Simulation summary

| Compound | Space group | Functional | net magnetic moment μ [μ_B/atom] |
|---|---|---|---|
| CrBe3 | Pm-3m | DFT-r2SCAN | 0.00 |
| ThInSn | I41/amd | DFT-PBE | 0.00 |